* a-SiO₂ slab with 4.1 surface OH per nm², aniline adsorbed, surface cell area 1.45 nm²: transition-state theory on optB88-vdW//r2SCAN+rVV10 (remark: not checked against measurements; one patch of a glass that a learned potential made; the slab has a lower form) Arrhenius activation energy of molecular desorption at 250 °C 1.20 eV, log10 of the molecular desorption rate constant in s⁻¹ at 150 °C 3.1, log10 of the molecular desorption rate constant in s⁻¹ at 250 °C 5.8, log10 of the molecular desorption rate constant in s⁻¹ at 350 °C 7.7, log10 of the molecular desorption rate constant in s⁻¹ at 450 °C 9.0